First-principles data

compound	symmetry	case	theory	result
YLuF<sub>6</sub>	Fm-3m, no. 225	neutral interstitial yttrium, supercell of 32 atoms	LAK	cell spin magnetic moment 1 μ_B; maximum atom-resolved spin moment 0.364 μ_B
Sr4CaO5	I4/m	(110) surface, 5.6 Å film	r2SCAN	CBM depth below vacuum 1.04 eV